Computed values

formula; case; functional; remark; polar displacement of the metals along the metal-oxygen chain axis [Å]
monolayer HfOBr2 in the NbOI2 structure; optimized after seeding polar displacements; r²SCAN+rVV10; "this method missed its lab check; it has no polar well; another form is lower than the polar one"; 0.000